We ran r2SCAN on AsCuGeP (R3m) and found that its average volume per atom is 20 Å3/atom.